Simulation summary

Compound & Symmetry & Case & Theory & Lowest zone-center optical phonon frequency (negative if imaginary) [cm⁻¹] \\
\hline
titanium germanide (TiGe) & No. 198 & at the lattice parameters of CrGe & DFT-HSE06 & -39.84 \\